Computed values

Q: What does DFT-r2SCAN give for Hf2RhIrAs2 in Pm?
A: The electrons per atom (filled shells, Hf 5d) is 2.9, the band centre from the valence band top (filled shells, Hf 5d) is -2.68 eV, the electrons per atom (filled shells, Rh 4d) is 8.3, the band centre from the valence band top (filled shells, Rh 4d) is -2.99 eV, the electrons per atom (filled shells, Ir 5d) is 8.0 and the band centre from the valence band top (filled shells, Ir 5d) is -3.12 eV.

Q: What does DFT-r2SCAN give for Ga₂Rh₅Y₃ in P4/mbm?
A: The electrons per atom (filled shells, Ga 4p) is 2.1 and the band centre from the Fermi level (filled shells, Ga 4p) is -3.43 eV.

Task: estimate the r²SCAN+U result for Bi25FeO39 in R3.
Answer: electrons per atom (filled shells, Bi 6s) 1.7, band centre from the valence band top (filled shells, Bi 6s) -8.28 eV, electrons per atom (filled shells, Bi 6p) 1.4, band centre from the valence band top (filled shells, Bi 6p) -3.44 eV, electrons per atom (filled shells, Fe 3d) 5.7 and band centre from the valence band top (filled shells, Fe 3d) -4.81 eV

Task: estimate the r²SCAN+rVV10 result for Au₃K₂FrSb₂ in R3̄m.
Answer: electrons per atom (filled shells, Sb 5p) 4.2 and band centre from the valence band top (filled shells, Sb 5p) -1.77 eV

Task: estimate the r²SCAN+U+rVV10 result for Pb2Cu10O4(SeO3)4Cl7 in Cm.
Answer: electrons per atom (filled shells, Pb 6s) 1.9, band centre from the valence band top (filled shells, Pb 6s) -6.00 eV, electrons per atom (filled shells, Pb 6p) 0.9, band centre from the valence band top (filled shells, Pb 6p) -3.34 eV, electrons per atom (filled shells, Cu 3d) 9.3 and band centre from the valence band top (filled shells, Cu 3d) -3.40 eV

Task: estimate the DFT-r2SCAN result for Ca₃SiO₄Br₂ in P1̄.
Answer: electrons per atom (filled shells, Si 3p) 0.9, band centre from the valence band top (filled shells, Si 3p) -3.44 eV, electrons per atom (filled shells, O 2p) 5.3, band centre from the valence band top (filled shells, O 2p) -1.87 eV, electrons per atom (filled shells, Br 4p) 5.7 and band centre from the valence band top (filled shells, Br 4p) -1.43 eV

Task: estimate the DFT-r2SCAN result for PtMn₂Ti₃ in P4/mmm.
Answer: electrons per atom (filled shells, Ti 3d) 2.9, band centre from the Fermi level (filled shells, Ti 3d) -1.98 eV, electrons per atom (filled shells, Mn 3d) 6.0, band centre from the Fermi level (filled shells, Mn 3d) -1.36 eV, electrons per atom (filled shells, Pt 5d) 8.9 and band centre from the Fermi level (filled shells, Pt 5d) -4.35 eV

Q: What does DFT-r2SCAN give for AuPt₃Pd₂ in C2/m?
A: The electrons per atom (filled shells, Pd 4d) is 9.3, the band centre from the Fermi level (filled shells, Pd 4d) is -2.42 eV, the electrons per atom (filled shells, Pt 5d) is 8.9, the band centre from the Fermi level (filled shells, Pt 5d) is -3.14 eV, the electrons per atom (filled shells, Au 5d) is 9.7 and the band centre from the Fermi level (filled shells, Au 5d) is -4.14 eV.